Computed values

α-cristobalite SiO2(101) surface with 4.9 single silanol groups per nm², band of the O-H stretch of weakly hydrogen-bonded OH bonded to Si (2 modes per cell) at the reacting site before the step O-H* + Mo(NtBu)2(NMe2)2 → O-Mo(NtBu)2(NMe2)* + HNMe2, 1.6 nm² cell
functional: r2SCAN+rVV10
remark: such values missed their lab check in r2SCAN+rVV10
intensity-weighted centroid of the harmonic frequencies: 3697 cm⁻¹
harmonic vibrational frequency upon H-to-D isotopic substitution: 2693 cm⁻¹

otherwise H-terminated Ge(110), band of the antisymmetric deformation of GeH3 bonded to Ge (2 modes per cell) at the reacting site before the step GeH3* → GeH* + H2(g) (at two bonded surface atoms (Ge-GeH3 and Ge-H)), 1.4 nm² cell
functional: r2SCAN+rVV10
intensity-weighted centroid of the harmonic frequencies: 874 cm⁻¹
harmonic vibrational frequency upon H-to-D isotopic substitution: 621 cm⁻¹